Task: estimate the HSE06 on r²SCAN geometries result for a Zn atom (bonded to 4 O at 1.93 to 2.20 Å) in amorphous In-Zn mixed oxide with a molar In-to-Zn ratio of 1:5 (melt-quench model no. 5, without defects) (remark: such values missed their lab check; a learned potential made the glass; the sign means little, as η is near 1).
Answer: ⁶⁷Zn quadrupolar coupling constant C_Q 28.4 MHz

Task: estimate the HSE06 on r²SCAN geometries result for a Zn atom (bonded to 4 O; to 3 O without the defect; 3.83 Å from the defect) at an O vacancy (charge +2; the missing O was bonded to 2 In and 2 Zn; nearest metals Zn at 2.1 Å, In at 2.2 Å, In at 2.4 Å, Zn at 3.1 Å and In at 3.8 Å) in amorphous In-Ga-Zn-O (In:Ga:Zn = 3:1:1) (remark: such values missed their lab check; a learned potential made the glass).
Answer: ⁶⁷Zn quadrupolar coupling constant C_Q 35.1 MHz

Q: What does LAK on r²SCAN geometries give for a Zn atom (bonded to 4 O; 2.28 Å from the defect) at an O vacancy with one H 3.6 Å away (charge -1; as H on metal; the missing O was bonded to 2 In and 2 Zn; the metals nearest to the vacant site are In at 1.8 Å, In at 2.1 Å, Zn at 2.3 Å, Zn at 2.4 Å and In at 3.5 Å) in amorphous In-Ga-Zn oxide (In:Ga:Zn = 1:1:4) (remark: such values missed their lab check; a learned potential made the glass; it may ionize in a larger cell; metals trap two of the electrons, and in HSE06 such forms are almost never as stable as charge +1)?
A: The ⁶⁷Zn quadrupolar coupling constant C_Q is 22.6 MHz.

Q: What does LAK on r²SCAN geometries give for a Zn atom (bonded to 6 O; 3.59 Å from the defect) at interstitial H (charge -1; as a hydroxyl; nearest metals Ga at 2.4 Å, Ga at 2.6 Å, Ga at 2.8 Å, Ga at 2.9 Å and Ga at 3.1 Å) in amorphous Ga-Zn mixed oxide with a molar Ga-to-Zn ratio of 2:1 (remark: such values missed their lab check; a learned potential made the glass; metals trap two of the electrons)?
A: The ⁶⁷Zn quadrupolar coupling constant C_Q is -14.9 MHz.

Task: estimate the HSE06 on r²SCAN geometries result for a Zn atom (bonded to 4 O; 2.55 Å from the defect) at interstitial H (charge -1; as a hydroxyl; nearest metals Zn at 2.4 Å, Zn at 2.5 Å, Zn at 2.5 Å, Zn at 2.6 Å and Ga at 2.8 Å) in amorphous Ga-Zn mixed oxide with a molar Ga-to-Zn ratio of 1:5 (remark: such values missed their lab check; a learned potential made the glass; metals trap two of the electrons, and in HSE06 such forms are almost never as stable as charge +1; includes a lasting rearrangement of the glass).
Answer: ⁶⁷Zn quadrupolar coupling constant C_Q 30.0 MHz

Q: What does LAK on r²SCAN geometries give for a Zn atom (bonded to 4 O; 2.88 Å from the defect) at an O vacancy holding one H (charge +1; as H on metal; the missing O was bonded to 1 Ga and 2 Zn; nearest metals Ga at 1.7 Å, Zn at 2.0 Å, Zn at 2.2 Å, Zn at 2.9 Å and Zn at 3.8 Å) in amorphous Ga-Zn oxide (Ga:Zn = 1:1) (remark: such values missed their lab check; a learned potential made the glass)?
A: The ⁶⁷Zn quadrupolar coupling constant C_Q is 28.6 MHz.

Task: estimate the r²SCAN result for a Zn atom (bonded to 4 O at 1.92 to 2.00 Å) (the higher in coupling of 2 such) in amorphous In-Ga-Zn-O (In:Ga:Zn = 1:3:6) (melt-quench model no. 6, without defects) (remark: such values missed their lab check; a learned potential made the glass).
Answer: ⁶⁷Zn quadrupolar coupling constant C_Q -13.5 MHz and asymmetry parameter η of the electric field gradient tensor 0.05

Q: What does r²SCAN give for a Zn atom (bonded to 5 O at 1.92 to 2.50 Å) in amorphous In-Ga-Zn-O (In:Ga:Zn = 2:1:3) (melt-quench model no. 5, without defects) (remark: such values missed their lab check; a learned potential made the glass)?
A: The ⁶⁷Zn quadrupolar coupling constant C_Q is 12.0 MHz and the asymmetry parameter η of the electric field gradient tensor is 0.62.

Q: What does HSE06 on r²SCAN geometries give for a Zn atom (bonded to 4 O; 2.60 Å from the defect) at interstitial H (charge -1; as a hydroxyl; nearest metals Zn at 2.4 Å, Zn at 2.5 Å, Zn at 2.6 Å, Zn at 2.6 Å and Ga at 3.2 Å) in amorphous Ga-Zn mixed oxide with a molar Ga-to-Zn ratio of 1:2 (remark: such values missed their lab check; a learned potential made the glass; metals trap two of the electrons, and in HSE06 such forms are almost never as stable as charge +1; includes a lasting rearrangement of the glass)?
A: The ⁶⁷Zn quadrupolar coupling constant C_Q is 39.0 MHz.

Q: What does r²SCAN give for a Zn atom (bonded to 4 O; 2.46 Å from the defect) at an O vacancy holding two H (charge +2; as one H on metal and a hydroxyl; the missing O was bonded to 2 In and 1 Zn; nearest metals Zn at 1.9 Å, In at 2.0 Å, In at 2.0 Å, In at 3.2 Å and Zn at 3.9 Å) in amorphous In-Zn mixed oxide with a molar In-to-Zn ratio of 1:2 (remark: such values missed their lab check; a learned potential made the glass)?
A: The ⁶⁷Zn quadrupolar coupling constant C_Q is -22.4 MHz and the asymmetry parameter η of the electric field gradient tensor is 0.41.

Q: What does LAK on r²SCAN geometries give for a Zn atom (bonded to 5 O; 3.99 Å from the defect) at an O vacancy holding one H (charge +1; as H on metal; the missing O was bonded to 2 In and 2 Zn; nearest metals Zn at 1.8 Å, In at 2.2 Å, In at 2.2 Å, Zn at 2.9 Å and Zn at 3.5 Å) in amorphous In-Ga-Zn-O (In:Ga:Zn = 5:1:3) (remark: such values missed their lab check; a learned potential made the glass)?
A: The ⁶⁷Zn quadrupolar coupling constant C_Q is -15.9 MHz.

Task: estimate the r²SCAN result for a Zn atom (bonded to 4 O at 1.91 to 2.06 Å) (the lower in coupling of 2 such) in amorphous In-Ga-Zn-O (In:Ga:Zn = 1:1:2) (melt-quench model no. 7, without defects) (remark: such values missed their lab check; a learned potential made the glass; the sign means little, as η is near 1).
Answer: ⁶⁷Zn quadrupolar coupling constant C_Q 19.8 MHz and asymmetry parameter η of the electric field gradient tensor 0.91